Formula  Symmetry  Case  Theory  Result
TbCr4In8  Fmm2, #42  -  PBE  average volume per atom 21.6 Å³ per atom
PdTeSe  C2/m, #12  -0.75% [010] uniaxial strain  PBE  a 12.04 angstrom; unit-cell parameter b 3.924 angstrom; unit-cell parameter c 6.882 angstrom; density 7.623 g/cm^3; average nearest-neighbour interatomic distance 2.609 angstrom; shortest Pd–neighbor distance in the first coordination shell 2.568 angstrom
MnP-type nickel monogermanide  -  uniaxial ε_[100] = +2.4%, ε_⊥ = 0  LDA  electronic DOS in a window of about ±0.2 eV centered on the Fermi energy 0.312 states/eV per atom
Mn2FeCoNi12  I4/mmm, #139  -  PBE  magnetic moment per atom 1.19 μ_B/atom